First-principles data

[r2SCAN on HSE06 geometries] IGZO (P2/m, #10), Al–vacancy complex (Al_Zn–V_In), Ga and Zn ordered in rows, charge -1, spin 1/2, on the In site with 6 O at a mean 2.19 Å, about Cs symmetry, nucleus: In with 6 O at 2.15 to 2.22 Å, 3.83 Å from the atom with the most spin: ¹¹⁵In nuclear quadrupole coupling constant = 141 MHz, net unpaired spin inside the atomic Voronoi polyhedron = 0.000 electrons
[DD-PBE0 on HSE06 geometries] bixbyite In2O3 (Ia-3), Sn on In's site next to a vacancy of In, charge -1, spin 1/2, on the In site with 6 O at a mean 2.18 Å and the In site with 6 O at a mean 2.19 Å, about C1 symmetry, nucleus: In with 6 O at 2.12 to 2.23 Å, 4.7 Å from the atom with the most spin (remark: this charge is never the stable one; the sign means little, as η is near 1): ¹¹⁵In nuclear quadrupole coupling constant = -112 MHz